DFT results

r2SCAN+D3(BJ)-ATM gives the (010) surface of Ga2Ti2O7 (P21/c) (14.7 Å film) a VBM depth below vacuum of 7.56 eV.
GGA-PBEsol gives Ni5S8 (C2/m) a near-Fermi-level density of states (DOS, window half-width ≈ 0.4 eV) of 0.585 states/eV per atom.
r²SCAN predicts that the (10-10) surface of ScGaAl2O6 (P-3m1) (5.4 Å film) has a VBM depth below vacuum of 6.65 eV.
GGA-PBEsol gives the (10-11) surface of Ru2IrO6 (P-3m1) (11.2 Å film) a work function of 5.72 eV.
GGA-PBEsol predicts that C2SeSnZr4(11-20) surface (P-6m2) (8.5 Å film) has an E_surf of 2.13 J/m2.
r2SCAN+rVV10 gives antifluorite CoLi6O4 a max. atomic spin moment ms of 2.467 Bohr magnetons.
HSE predicts that substitutional zinc on the tin site in L12 Pd3Sn (Pm-3m) (1 in 8) (remark: doubtful) has a substitution energy of 0.88 eV.
LAK predicts that CsYLuBr7 (Amm2) has a calculated bandgap of 3.59 eV.
r²SCAN predicts that BiGaO6Te(11-20) surface (P312) (7.8 Å film) has a VBM depth below vacuum of 7.31 eV.
rVV10 gives AgI6NaTe (R3) a harmonic average of the effective mass of holes over crystal directions of 0.990 m_0, a Hill-averaged shear modulus GH of 7.56 GPa, an aggregate Young's modulus Y (VRH) of 19.90 GPa, an ω_max(Γ) of the simulation cell of 155.6 cm^-1, a mixing energy relative to Ag2TeI6 and Na2TeI6 in the R-3 structure of 2.422 meV/atom and a νH of 0.316.
PET-OMAD-S (machine-learned potential) gives substitutional gallium on the silicon site (next to 5 Si, 1 V and 4 W) in Si4VW (P4/mmm) (1 in 16) a substitution energy of 0.90 eV.
r2SCAN+SOC gives the (110) surface of WRu2Ga (P4/mmm) (6.3 Å film) an E_surf of 2.38 J/m2.
LAK predicts that a neutral H interstitial in MgPd2Ga (P4/mmm) (32-atom cell, from the pure elements) (remark: doubtful: it includes the strain energy of another functional's geometry) has a formation energy E_f of 0.93 eV.
SevenNet-0 (machine-learned potential) gives tetragonal cesium perrhenate(0 0 1) surface (I4_1/amd) (11.0 Å film) an E_surf of 0.14 J/m2.
r²SCAN predicts that Ag2LaZn(10-10) surface (R-3m) (7.9 Å film) has an E_surf of 0.86 J/m2.
GGA-PBEsol predicts that a neutral vacancy on the sulfur sublattice (site 1 of 3) in a sheet of Bi5S3SbTe6 (30-atom cell) (remark: doubtful) has an electron affinity of 4.23 eV.
HSE gives Fe substituting for Ni (8-fold site) in Ti3Ni4 (R-3) (1 in 16) a near-Fermi-level density of states (DOS, window half-width ≈ 0.4 eV) of 0.490 states/eV per atom.
GGA-PBEsol gives Co2Fe3Pt (P-3m1) a calculated bandgap of 0.00 eV.
HSE gives neutral arsenic on the antimony site (site 2 of 2) in ordered AlAs0.75Sb0.25 (P3m1) (64-atom cell, from the pure elements) (remark: doubtful: it includes the strain energy of another functional's geometry) a formation energy E_f of -0.91 eV.
HSEsol gives NaGdSe2 (R-3m) a net magnetization of 1.75 μB/atom.
HSE gives neutral iridium on the scandium site in HfIr9Sc2 (P4/mmm) (24-atom cell) a near-Fermi-level density of states (DOS, window half-width ≈ 0.4 eV) of 0.516 states/eV per atom.
SevenNet-l3i5 (machine-learned potential) predicts that Fe substituting for Pt in EuPt2 (Fd-3m) (1 in 16) has a substitution energy of 1.44 eV.
GGA-PBEsol predicts that InGeI3 (Cmcm) has a harmonic average of the effective mass of holes over crystal directions of 0.646 m_0, a Hill-averaged shear modulus GH of 10.54 GPa, an aggregate Young's modulus Y (VRH) of 27.60 GPa, a νH of 0.309 and a longitudinal wave speed cL in a polycrystal of 2.635 km/s.
GGA-PBEsol gives the (1 0 1) face of YB4 (yttrium tetraboride) (P4/mbm) (6.9 Å film) a near-Fermi-level density of states (DOS, window half-width ≈ 0.2 eV) of 0.199 states/eV per atom.
r2SCAN+rVV10 gives P substituting for Te (next to 1 Cd and 3 Zn) in MgCd2ZnTe4 (R3m) (1 in 16) a calculated maximum bandgap in the neighbourhood of the Fermi energy of 1.494 eV and a calculated gap between the highest occupied and lowest unoccupied levels of 0.000 eV.
r²SCAN predicts that AgBa4Mg3 (P4/mmm) has an E_form of -0.09 eV/atom.
PET-OMAD-S (machine-learned potential) gives Ta4W5 (P-3m1) a compression modulus of 237 GPa.
GGA-PBEsol gives a neutral vacancy on the gallium sublattice in GaHfMgRh (F-43m) (32-atom cell) a near-Fermi-level density of states (DOS, window half-width ≈ 0.4 eV) of 0.497 states/eV per atom.
optPBE-vdW gives Au3SnSr2Zn4 (P-4m2) a near-Fermi-level density of states (DOS, window half-width ≈ 0.4 eV) of 0.435 states/eV per atom.
SCAN gives AsAuKNaO4 (I-4) a me* of 0.45 m_0.
GGA-PBEsol predicts that AuPSr (I4_1md) has a compression modulus of 75 GPa.
r²SCAN predicts that ordered FePd6Zn0.5Hg0.5 (I4/mmm) has a near-Fermi-level density of states (DOS, window half-width ≈ 0.4 eV) of 0.730 states/eV per atom, a spin polarization near the Fermi level of -23.58 %, a max. atomic spin moment ms of 3.500 Bohr magnetons and a mixing energy relative to FePd6Zn and FePd6Hg in the P4/mmm structure of 7.640 meV/atom.